First-principles data

| Compound | Case | Theory | Remark | Result |
|---|---|---|---|---|
| Si–O bond cleavage in SiF<sub>3</sub>-OAs(OH)<sub>2</sub> (a cluster model of As-doped oxide) by OH⁻ in aqueous solution | 3 additional H2O treated explicitly, etchant at 1 mol dm⁻³, associative route as a second alternative to the lowest found | PBE0-D3(BJ)/SMD//B3LYP-D4 | this method missed its lab check | effective activation Gibbs energy at 25 °C (maximum rise above the lowest preceding minimum, reactants included) 57.3 kJ mol⁻¹ |
| acid hydrolysis of the Ge–N bond by aqueous H<sub>3</sub>O⁺ in the Ge(OH)<sub>3</sub>-NHGe(OH)<sub>3</sub> cluster model of an oxidized germanium nitride surface | microsolvated by 3 extra waters, 1 mol/L etchant, associative route | ωB97M-V/C-PCM//B3LYP-D4 | this method missed its lab check; the change with temperature is unreliable; a lower path may exist | log10(k<sub>Eyring</sub>/s⁻¹) per bond at 80 °C with 1 mol/L etchant 4.8; log10(k<sub>Eyring</sub>/s⁻¹) per bond at 160 °C with 1 mol/L etchant 4.0 |